Compound	Space group	Case	Theory	Remark	Result
Ba3CaAg4Se2Te2F4	#107	+0.8% biaxial strain in the (001) plane	DFT (r2SCAN)	-	total energy per atom referenced to zero strain 0.445 meV per atom; average in-plane stress (tensile positive) 0.458 GPa
AuAgCl6	#149	+0.75% biaxial strain in the (0001) plane	DFT-PBEsol	-	total energy per atom referenced to zero strain 0.240 meV per atom; average in-plane stress (tensile positive) 0.325 GPa
B3 BeTe	-	-0.8% biaxial strain in the (111) plane	CHGNet 0.3.0+D3(BJ) (machine-learned potential)	-	total energy per atom referenced to zero strain 1.418 meV per atom; average in-plane stress (tensile positive) -1.160 GPa
Nb3CoNi2Si3	#156	+1% biaxial strain in the (0001) plane, other dimensions held	DFT-PBEsol	-	total energy per atom referenced to zero strain 3.242 meV per atom; average in-plane stress (tensile positive) 3.808 GPa
YIrAgAl5	#12	+2% uniaxial strain along [010], other dimensions held	SevenNet-0 (machine-learned potential)	-	total energy per atom referenced to zero strain 3.127 meV per atom; stress along the uniaxial loading direction (positive for tension) 2.580 GPa
Pu2Co	#189	+1.2% biaxial strain in the (0001) plane	CHGNet 0.3.0 (machine-learned potential)	-	total energy per atom referenced to zero strain 1.355 meV per atom; average in-plane stress (tensile positive) 0.692 GPa
Zr5TaGe4	P4/m	+2% biaxial strain in the (001) plane, other dimensions held	DFT-PBEsol	-	total energy per atom referenced to zero strain 14.75 meV per atom; average in-plane stress (tensile positive) 6.439 GPa
TaP	#109	+2% uniaxial strain along [001]	PET-OMAD-S+D3(BJ) (machine-learned potential)	-	total energy per atom referenced to zero strain 3.703 meV per atom; stress along the uniaxial loading direction (positive for tension) 3.930 GPa
MnRuRhGe	#216	-2% biaxial strain in the (001) plane	MACE-MPA-0 (machine-learned potential)	-	total energy per atom referenced to zero strain 7.988 meV per atom; average in-plane stress (tensile positive) -4.314 GPa
Ca2Pd3AgGa4	#115	-0.5% biaxial strain in the (001) plane	DFT-PBEsol	doubtful	total energy per atom referenced to zero strain 0.199 meV per atom
Sc5Ge3	P63/mcm	+2.4% uniaxial strain along [1-100]	PET-OMAD-S (machine-learned potential)	-	total energy per atom referenced to zero strain 5.753 meV per atom; stress along the uniaxial loading direction (positive for tension) 3.875 GPa
Si2N2O	Cmc21	+3.6% shear strain between [100] and [001]	DFT-PBEsol	-	total energy per atom referenced to zero strain 2.739 meV per atom; shear stress σ_s 2.009 GPa
chalcopyrite CuGaSe2	I-42d	-1.6% biaxial strain in the (110) plane	SevenNet-0 (machine-learned potential)	-	total energy per atom referenced to zero strain 3.229 meV per atom; average in-plane stress (tensile positive) -1.433 GPa
CaWO4	I41/a	-1.5% uniaxial strain along [001]	DFT (r2SCAN)	-	total energy per atom referenced to zero strain 1.258 meV per atom; stress along the uniaxial loading direction (positive for tension) -1.795 GPa
Ag2In2GaSn3	#21	+2% biaxial strain in the (100) plane, other dimensions held	DFT-PBEsol	doubtful: the k-mesh, or the interpolation on it, may be too coarse	total energy per atom referenced to zero strain 6.472 meV per atom; average in-plane stress (tensile positive) 2.209 GPa
B2 IrAl	-	+1.5% uniaxial strain along [001]	MS2	-	total energy per atom referenced to zero strain 2.183 meV per atom; stress along the uniaxial loading direction (positive for tension) 2.030 GPa